Compound  Method  log10 of the forward rate coefficient in s⁻¹ at 200 °C  log10 of the forward rate coefficient in s⁻¹ at 300 °C  log10 of the forward rate coefficient in s⁻¹ at 400 °C  log10 of the reverse rate constant in s⁻¹ at 300 °C, per site at unit coverages  log10 of the reaction probability per gas-surface collision at 300 °C
the reaction (CH3)3CNH2* → CH3C(CH2)(CH3)NH2* + H* on Ru(0001)  harmonic transition-state theory on RPBE//rev-vdW-DF2  4.8  6.2  7.1  6.5  -8.7